DFT results

Within MS-B86bl, Li<sub>2</sub>SnF<sub>6</sub> (lithium hexafluorostannate) in P312 is found to have a formation energy of -2.57 eV/atom.